Crystal  Space group  Method  Result
Mg3CdTe4  P-4m2  r2SCAN+rVV10 and r2SCAN  maximum e<sub>33</sub> over all directions 0.15 C m⁻²; maximum d<sub>33</sub> over all directions 4.1 pC/N; largest shear piezoelectric modulus d 7.5 pC/N; absolute value of the hydrostatic piezoelectric charge coefficient 0.0 pC/N; longitudinal g<sub>max</sub> 58.2 mV m/N; square of the maximum thickness-mode electromechanical coupling factor 0.5 %
Zn4P6N12Se  I-43m  DFT-r2SCAN  maximum e<sub>33</sub> over all directions 0.14 C m⁻²; maximum d<sub>33</sub> over all directions 0.7 pC/N; largest shear piezoelectric modulus d 1.2 pC/N; absolute value of the hydrostatic piezoelectric charge coefficient 0.0 pC/N; longitudinal g<sub>max</sub> 9.7 mV m/N; square of the maximum thickness-mode electromechanical coupling factor 0.1 %
CuCr<sub>4</sub>VSe<sub>8</sub> (copper chromium vanadium selenide)  F-43m, #216  r2SCAN and HSE06  maximum e<sub>33</sub> over all directions 0.10 C m⁻²; maximum d<sub>33</sub> over all directions 1.4 pC/N; largest shear piezoelectric modulus d 2.4 pC/N; absolute value of the hydrostatic piezoelectric charge coefficient 0.0 pC/N; longitudinal g<sub>max</sub> 9.5 mV m/N; square of the maximum thickness-mode electromechanical coupling factor 0.1 %
AgInGeSe<sub>4</sub>  I-4, #82  r2SCAN+rVV10 and r2SCAN  maximum e<sub>33</sub> over all directions 0.23 C m⁻²; maximum d<sub>33</sub> over all directions 6.7 pC/N; largest shear piezoelectric modulus d 19.8 pC/N; absolute value of the hydrostatic piezoelectric charge coefficient 0.0 pC/N; longitudinal g<sub>max</sub> 73.4 mV m/N; square of the maximum thickness-mode electromechanical coupling factor 1.0 %
Mg5Te4S  P3m1  r2SCAN+rVV10 and r2SCAN  maximum e<sub>33</sub> over all directions 0.41 C m⁻²; maximum d<sub>33</sub> over all directions 10.3 pC/N; largest shear piezoelectric modulus d 15.3 pC/N; absolute value of the hydrostatic piezoelectric charge coefficient 0.9 pC/N; longitudinal g<sub>max</sub> 138 mV m/N; square of the maximum thickness-mode electromechanical coupling factor 3.5 %
BaCaTi<sub>2</sub>O<sub>6</sub> (barium calcium titanium oxide)  Amm2, #38  DFT-r2SCAN  maximum e<sub>33</sub> over all directions 2.84 C m⁻²; maximum d<sub>33</sub> over all directions 71.7 pC/N; largest shear piezoelectric modulus d 65.1 pC/N; absolute value of the hydrostatic piezoelectric charge coefficient 41.0 pC/N; longitudinal g<sub>max</sub> 239 mV m/N; square of the maximum thickness-mode electromechanical coupling factor 41.7 %
BaBeSiO<sub>4</sub>  Cm, #8  DFT-r2SCAN  maximum e<sub>33</sub> over all directions 0.76 C m⁻²; absolute value of the hydrostatic piezoelectric charge coefficient 3.3 pC/N; square of the maximum thickness-mode electromechanical coupling factor 3.5 %
Na2ZnSn2S6  Fdd2  r2SCAN+rVV10 and r2SCAN  maximum e<sub>33</sub> over all directions 0.43 C m⁻²; maximum d<sub>33</sub> over all directions 22.6 pC/N; absolute value of the hydrostatic piezoelectric charge coefficient 3.6 pC/N; longitudinal g<sub>max</sub> 252 mV m/N; square of the maximum thickness-mode electromechanical coupling factor 5.8 %; maximum e<sub>31</sub>,f of a clamped film 0.52 C m⁻²
Ca2B2O5  P212121  DFT-r2SCAN  maximum e<sub>33</sub> over all directions 0.07 C m⁻²; maximum d<sub>33</sub> over all directions 1.1 pC/N; largest shear piezoelectric modulus d 4.6 pC/N; absolute value of the hydrostatic piezoelectric charge coefficient 0.0 pC/N; longitudinal g<sub>max</sub> 16.2 mV m/N; square of the maximum thickness-mode electromechanical coupling factor 0.0 %
AgZn<sub>3</sub>InS<sub>5</sub> (silver zinc indium sulfide)  P1, #1  DFT-r2SCAN  maximum e<sub>33</sub> over all directions 0.28 C m⁻²; maximum d<sub>33</sub> over all directions 3.8 pC/N; largest shear piezoelectric modulus d 6.7 pC/N; absolute value of the hydrostatic piezoelectric charge coefficient 0.6 pC/N; longitudinal g<sub>max</sub> 46.4 mV m/N; square of the maximum thickness-mode electromechanical coupling factor 0.7 %
Ba<sub>5</sub>(BO<sub>3</sub>)<sub>3</sub>Cl  C222<sub>1</sub>, #20  DFT-r2SCAN  maximum e<sub>33</sub> over all directions 0.07 C m⁻²; maximum d<sub>33</sub> over all directions 1.1 pC/N; largest shear piezoelectric modulus d 11.6 pC/N; absolute value of the hydrostatic piezoelectric charge coefficient 0.0 pC/N; longitudinal g<sub>max</sub> 11.3 mV m/N; square of the maximum thickness-mode electromechanical coupling factor 0.1 %
Cu<sub>3</sub>TaTeSe<sub>3</sub>  R3m, #160  DFT-r2SCAN  maximum e<sub>33</sub> over all directions 0.16 C m⁻²; maximum d<sub>33</sub> over all directions 3.3 pC/N; largest shear piezoelectric modulus d 5.5 pC/N; absolute value of the hydrostatic piezoelectric charge coefficient 1.6 pC/N; longitudinal g<sub>max</sub> 50.4 mV m/N; square of the maximum thickness-mode electromechanical coupling factor 0.6 %